PET-OMat-S (machine-learned potential) gives the ordered GeTe0.5Se0.5(11-20) surface [R3m] (t_film = 4.0 Å) a surface energy of 0.17 J/m2.